Computed values

We ran r²SCAN+SOC on LuCu2 (Imma) (r2SCAN structure, axes a < b < c) and found that its areal ballistic conductance for transport normal to the (111) plane is 0.700 ×10¹⁵ S/m².